Computed values

Formula, Space group, System, Method, Result
Y₄PdAg₂Ga(112̄0), R3̄m, "Y₄PdAg₂Ga-terminated, with Y₄PdAg₂Ga beneath", r²SCAN, outer atoms move out from slab middle (Y) 0.04 Å; outer atoms move out from slab middle (Ag) -0.13 Å; outer atoms move out from slab middle (Ga) 0.01 Å; outer atoms move out from slab middle (Pd) -0.40 Å
Tb2Ni2In, Cmmm, "(110) surface, ending in Tb over Ni", r²SCAN, outer atoms move out from slab middle (Tb) -0.12 Å
CaLa₂PtO₆(101̄), P2₁/c, "O-terminated, with O, O and La beneath", r²SCAN, outer atoms move out from slab middle (O) -0.30 Å
TaMoN(101), P4/nmm, "Ta-terminated, with MoN beneath", r²SCAN, outer atoms move out from slab middle (Ta) -0.33 Å
Sr2Au3GaAl4, P-4m2, "(112) surface, ending in AuAl over Sr2AuGaAl2", r²SCAN, outer atoms move out from slab middle (Al) -0.24 Å; outer atoms move out from slab middle (Au) -0.34 Å
MgZr3N4, I4/mmm, "(101) surface, ending in half a plane of MgN over ZrN", r²SCAN, outer atoms move out from slab middle (Mg) -0.09 Å; outer atoms move out from slab middle (N) -0.11 Å
ScFeSi(001), Pnma, "terminated by a half-occupied layer of Si, with a half-occupied layer of Fe, a half-occupied layer of Fe, a half-occupied layer of Si and Sc beneath", r²SCAN, outer atoms move out from slab middle (Si) -0.25 Å
Hf3B4, Immm, "(011) surface, ending in half a plane of Hf over Hf and B", r²SCAN, outer atoms move out from slab middle (Hf) -0.17 Å